DFT results

r²SCAN run on P substituting for Ti at the coincidence interface of C54 TiSi2(001) with N-terminated TiN(111), most stable site, one solute atom per 1.38 nm², matched at 7:19 surface cells, rotated by 4.2°, TiN strained by -3.1% and -3.6%, with a the shortest axis and c the longest (remark: an idealized interface, with no sites tried inside the TiN) finished: shortest P-Si distance from the solute = 2.22 Å, shortest P-Ti distance from the solute = 2.51 Å, shortest P-N distance from the solute = 2.58 Å, Bader charge of the P solute = -1.43 e, Voronoi volume of the P solute = 14.9 Å³